bare TiN(100) slab, reaction [C6H13S]* + Mo(CO)6 → [C6H13S]Mo(CO)5* + CO at a full inhibitor layer of hexanethiol (bound by HexSH → C6H13S* + ½ H2; 5.6 per nm²), 1.78 nm² surface unit cell, gas-phase pressure of 10 Pa by transition-state theory on rev-vdW-DF2//r2SCAN+rVV10 (remark: not checked against measurements; from a constrained structure, not a true saddle; its electronic state is in doubt; the final products' energy is unknown; with estimated vibrations) => log10 of the net rate per site in s⁻¹ at 150 °C, ignoring competing reactions -72.7, log10 of the net rate per site in s⁻¹ at 250 °C, ignoring competing reactions -59.2, log10 of the net rate per site in s⁻¹ at 350 °C, ignoring competing reactions -49.9
amorphous HfO$_2$ surface bearing 6.7 OH groups per nm², ZrCl4 adsorbed on a full inhibitor layer of butanethiol (bound by BuSH + OH* → C4H9S* + H2O; 3.3 per nm²), 1.19 nm² supercell by ωB97M-V//r2SCAN+rVV10 (remark: not checked against measurements; includes a rearrangement of the surface; one patch of a glass that a learned potential made) => E$_{ads}$ of the molecule (negative = bound) -1.75 eV
clean W(110) surface, reaction Hf(NMe2)4 → C8H23HfN4* + H* (by C-H scission; Hf(NMe2)4 = tetrakis(dimethylamido)hafnium) at a full inhibitor layer of butanethiol (bound by BuSH → C4H9S* + ½ H2; 6.1 per nm²), less one molecule per cell,, 1.48 nm² surface unit cell, gas-phase pressure of 10 Pa by transition-state theory on optB88-vdW//r2SCAN+rVV10 (remark: not checked against measurements; a higher saddle may lie on the way; an unconfirmed saddle; the reference layer relaxed to a lower form; with estimated vibrations) => Arrhenius activation energy referenced to the adsorbed state at 250 °C 2.70 eV, log10 of the first-order rate constant for reaction of the adsorbed species, in s⁻¹, at 250 °C -17.5, decadic logarithm of the reaction probability per incident molecule at 250 °C -29.3
amorphous SiO$_2$ surface bearing 4.1 OH groups per nm², dicarbonyl(cyclopentadienyl)(ethyl)ruthenium adsorbed on a full inhibitor layer of bis(dimethylamino)dimethylsilane (bound by SiMe2(NMe2)2 + H* → SiC4H12N* + C2H7N; 2.1 per nm²), 1.45 nm² supercell by r2SCAN+rVV10 (remark: not checked against measurements; one patch of a glass that a learned potential made; the slab has a lower form) => E$_{ads}$ of the molecule (negative = bound) -0.78 eV
clean Ru(0001) surface, reaction Hf(NMe2)4 → C8H23HfN4* + H* (by C-H scission; Hf(NMe2)4 = tetrakis(dimethylamido)hafnium) at a full inhibitor layer of butylsilane (bound by SiH3(nBu) → SiC4H10* + H2; 6.3 per nm²), 1.57 nm² surface unit cell, gas-phase pressure of 10 Pa by transition-state theory on optB88-vdW//r2SCAN+rVV10 (remark: not checked against measurements; a surface atom is drawn up, over an unknown barrier; from a constrained structure, not a true saddle; the inhibitors move aside, over an unknown barrier; the reference layer relaxed to a lower form; with estimated vibrations) => log10 of the first-order rate constant for reaction of the adsorbed species, in s⁻¹, at 250 °C -61.2